{"compound": "ZnN₂H₄Te", "space_group": "P2₁, #4", "method": "r²SCAN+rVV10", "hole mass (along a) [m_e]": 0.18, "hole mass (along b) [m_e]": 0.94}
{"compound": "La2Th2O7", "space_group": "P-4m2", "method": "r2SCAN", "hole mass (in the ab plane) [m_e]": 4.7, "hole mass (along c) [m_e]": 3.3}
{"compound": "MnV5(PO4)6", "space_group": "P1", "method": "r²SCAN+U", "hole mass (at 4° from [110]) [m_e]": 18, "hole mass (at 22° from [01−1]) [m_e]": 32}
{"compound": "TlAcUO₆", "space_group": "P-31c, #163", "method": "r2SCAN", "hole mass (in the ab plane) [m_e]": 4.5, "hole mass (along c) [m_e]": 2.8}
{"compound": "NH4CsCl2", "space_group": "I41/amd", "method": "r2SCAN", "hole mass (in the ab plane) [m_e]": 1.4, "hole mass (along c) [m_e]": 34}
{"compound": "C₇H₁₄AgF₃O₃S₄Si", "space_group": "P2₁, #4", "method": "r²SCAN+rVV10", "hole mass (along b) [m_e]": 1.2, "hole mass (along a) [m_e]": 50}
{"compound": "BaGa₂Te₂Se₂", "space_group": "Cccm, #66", "method": "r²SCAN+rVV10", "hole mass (along c) [m_e]": 0.34, "hole mass (along a) [m_e]": 0.99, "hole mass (along b) [m_e]": 8.2}
{"compound": "LaWN3", "space_group": "C2/c", "method": "r2SCAN", "hole mass (at 11° from the normal to the bc plane) [m_e]": 1.6, "hole mass (at 11° from c) [m_e]": 3.1, "hole mass (along b) [m_e]": 6.1}